Calculated properties

silanol-terminated SiO2(101) in the α-cristobalite structure, α_OH = 4.9 OH/nm² (single silanols only), reaction O-SiMe3* + HfCl4 → O-HfCl3* + SiMe3Cl (inhibitor's displacement; following O-H* + SiMe3(NMe2) → O-SiMe3* + HNMe2; the grafted Si is bonded to one O of the surface), 1.63 nm² cell
functional: transition-state theory on rev-vdW-DF2//r2SCAN+rVV10
remark: not checked against measurements
log10 of the rate of crossing the barrier in s⁻¹ (from the gas at 1 Torr, per free site, 100 °C): -15.8
log10 of the rate of crossing the barrier in s⁻¹ (from the gas at 1 Torr, per free site, 200 °C): -12.7
log10 of the rate of crossing the barrier in s⁻¹ (from the gas at 1 Torr, per free site, 300 °C): -10.6
log10 of the rate of crossing the barrier in s⁻¹ (from the gas at 1 Torr, per free site, 400 °C): -9.1
log10 of the rate constant of crossing the barrier in s⁻¹ (from the adsorbed state, 100 °C): -14.4
log10 of the rate constant of crossing the barrier in s⁻¹ (from the adsorbed state, 200 °C): -9.0

reaction MoH2(EtCp)2* + O* → MoH2(cyclo[C(CHCH3)CHCHCHCH])(EtCp)* + OH* on Mo(110)
functional: optB88-vdW//rev-vdW-DF2
remark: the same calculation in rev-vdW-DF2 missed its lab check
activation barrier from the separately adsorbed reactants: 1.42 eV

gallium nitride (GaN), N-on-Ga antisite, net spin 1 μB at charge -1 and 2 μB at charge -2
functional: DD-r2SCAN + one-dimensional multiphonon theory with HSE06 coupling
remark: the spin is unsure; such values missed their lab check badly, and real capture can be far faster
direct multiphonon capture cross-section at 300 K (electron capture at charge -1): 4.3e-18 cm²

Nd-doped wurtzite AlN with Nd on 33.3% of cation sites, stress-free, one quasi-random Al32Nd16N48 cell
functional: HSE06
static permittivity perpendicular to c (at fixed strain): 12.14
static permittivity along c (at fixed strain): 15.31

indium zinc oxide (amorphous, 1 In per 3 Zn), Zn atom (bonded to 4 O; 2.58 Å from the defect) at interstitial H (charge -1; as H on metal; nearest metals Zn at 1.6 Å, Zn at 1.7 Å, Zn at 2.6 Å, Zn at 2.6 Å and Zn at 2.8 Å)
functional: r2SCAN
remark: not checked against measurements; a learned potential made the glass; usually not the lowest form at this charge; includes a lasting rearrangement of the glass; without the cell's charged background, about 0.2 eV higher per unit of positive charge; with the core hole its sign may differ
initial-state Zn 1s binding-energy shift (relative to its element's mean in the defect-free film): -0.09 eV
initial-state Zn 1s binding-energy shift (relative to the same atom without the defect): 0.03 eV

amorphous-phase InGaZnO4, In atom (neighbours O at 2.07, 2.12, 2.19, 2.23 and 2.35 Å; H at 1.91 Å; nearest metal Zn at 2.96 Å; 1.91 Å from the defect) at interstitial H (charge 0; as H on metal; nearest metals Zn at 1.7 Å, In at 1.9 Å, Ga at 2.8 Å, Zn at 2.8 Å and In at 2.9 Å)
functional: r2SCAN
remark: a learned potential made the glass; the structure isn't a minimum in HSE06; this form is never the stable one in HSE06
net s spin on the atom (in its PAW sphere): -0.003 electrons
net p spin on the atom (in its PAW sphere): 0.004 electrons
net d spin on the atom (in its PAW sphere): 0.023 electrons

aluminum antimonide (AlSb), As at the Al position, neutral, 1e20 defects/cm³
functional: HSE06 (partly with r2SCAN force constants) + T-matrix and Boltzmann transport
remark: the same calculation in r2SCAN missed its lab check; from a small supercell, whose images affect the defect strongly
reduction of the lattice thermal conductivity at 300 K: 70 %
added thermal resistivity at 300 K: 34 m K/kW

LaCl3 bulk phase (space group P63/m), etch reaction LaCl3(s) + 2 iPrOH(g) → LaCl(OiPr)2(g) + 2 HCl(g)
functional: ωB97M-V//r2SCAN+rVV10
remark: only r2SCAN+rVV10 has a lab check's verdict
overall reaction energy per atom removed: 4.79 eV

aqueous conversion of [Sr(NO3)(H2O)8]⁺ (capped square antiprismatic, singlet, ligand bound by 1 O) to [Sr(NO3)(H2O)7]⁺ (tricapped trigonal prismatic, singlet, ligand bound by 2 O), balanced by liquid water; ligand, in any protonation state: nitrate
functional: ωB97M-V/SMD//B3LYP-D4 with no outer waters
remark: not checked against measurements
standard Gibbs energy change at 25 °C: -15.8 kJ/mol

gas-phase dissociative electron attachment e⁻ + AcOMe → CH3C(O)OCH2 + H⁻, parent molecule: methyl acetate
functional: PBE0-D3(BJ)//ωB97X-D3(BJ)
remark: not checked against measurements; a structure keeps a stray imaginary mode
thermochemical threshold energy at 0 K: 3.43 eV

rupture of the Si–N linkage of Si(NHSiH3)3-NH2, a molecular model of silicon nitride, by HF together with acetic acid in aqueous medium, 3 further explicit waters, etchant at 1 mol/L, its parts already together, associative path
functional: ωB97M-V/C-PCM//B3LYP-D4
remark: this method missed its lab check; the change with temperature is unreliable; ωB97M-V's Si-N barriers are far below those from measured etch rates
log10 of the Eyring rate per bond in s⁻¹ (80 °C, 1 mol/L of preassociated etchant): 8.2

La_Hf substitution in the TiN(001)/amorphous HfO2/TiN(001) sandwich containing 5.2 extra O per nm², 9.5 Å from the electrode's outer plane at interface 2, in the amorphous HfO2, at a site bonded to 7 O, 8.6×10¹³ per cm²
functional: LAK
remark: one site in one model; includes a wider rearrangement of the stack; not checked against measurements
formation energy at the electrode's Fermi level (against double hcp La and hcp Hf): 0.87 eV